Simulation summary

gallium zinc oxide (amorphous, 1 Ga per 1 Zn), H atom (neighbours Ga at 1.67 Å (which has 3 O), Zn at 1.70 Å (3 O); nearest O at 2.62 and 2.72 Å) at an O vacancy holding one H (charge -1; as H on metal; the missing O was bonded to 2 Ga and 2 Zn; nearest metals Zn at 1.9 Å, Ga at 2.1 Å, Ga at 2.1 Å, Zn at 2.2 Å and Zn at 3.2 Å)
functional: LAK on r2SCAN geometries
remark: such values missed their lab check, which had only other elements; a learned potential made the glass; metals trap two of the electrons, and in HSE06 such forms are almost never as stable as charge +1
C_Q (e²qQ/h) of ²H: 0.067 MHz
electric field gradient asymmetry parameter: 0.45

CaZn2 (No. 194), r2SCAN-relaxed structure
functional: HSE06
ρλ along the a axis at constant λ: 15.4 ×10⁻¹⁶ Ω m²
ρ₀λ product along c (constant mean free path approximation): 13.7 ×10⁻¹⁶ Ω m²
ρλ product (constant mean free path, from the direction-averaged conductivity): 14.8 ×10⁻¹⁶ Ω m²

W2Br8S2(s), molecular solid, space group: P21/c, formula units per primitive cell: 2
functional: r2SCAN-D4//rev-vdW-DF2
remark: the same calculation in rev-vdW-DF2 missed its lab check on differences between like compounds; melting and decomposition are ignored; the crystal's vibrations may need more k-points
decimal logarithm of the saturated vapour pressure in Pa at 25 °C: 0.7
decimal logarithm of the saturated vapour pressure in Pa at 75 °C: 2.8
decimal logarithm of the saturated vapour pressure in Pa at 125 °C: 4.3
decimal logarithm of the saturated vapour pressure in Pa at 175 °C: 5.4
sublimation temperature at 1 Torr vapor pressure: 330 K

amorphous InGaZnO4 (a-InGaZnO4), O atom (bonded to 2 In, 1 Ga and 1 Zn; 3.49 Å from the defect) at interstitial H (charge -1; as a hydroxyl; nearest metals Ga at 2.3 Å, Ga at 2.4 Å, Zn at 2.4 Å, In at 2.6 Å and Zn at 2.7 Å)
functional: r2SCAN
remark: such values missed their lab check; a learned potential made the glass; it may ionize in a larger cell; metals trap two of the electrons, and in HSE06 such forms are almost never as stable as charge +1; includes a lasting rearrangement of the glass
C_Q (e²qQ/h) of ¹⁷O: -2.81 MHz
electric field gradient asymmetry parameter: 0.59

zinc blende GaN co-doped with 4.17% Zn and 2.08% Nb on the cation sites, fully relaxed Ga45Zn2NbN48 supercell, one special quasi-random structure
functional: r2SCAN+rVV10
effective coordination number of gallium: 4.0
average bond length of Ga: 1.944 Å
effective coordination number of niobium: 4.0
average bond length of Nb: 1.947 Å
effective coordination number of zinc: 4.0
average bond length of Zn: 2.014 Å

diamond-cubic Ge (No. 227), F interstitial
functional: DD-RSH-CAM
d_NN(F–Ge) at q = +1: 1.87 Å

gaseous tris(acetylacetonato)indium (In(acac)3), In atom (bonded to 6 O), one molecule in free space
functional: PBEsol ΔSCF on r2SCAN+rVV10 geometries
remark: its lab check passed, but lacked some of these elements; its calibration, in a metal, may not carry over
In 3d5/2 BE (vs. E_vac, one-point calibration to experiment): 449.72 eV

gaseous Rh(C4H6), name: (butadiene)rhodium
functional: ωB97X-D3(BJ)
ZPE correction: 2.373 eV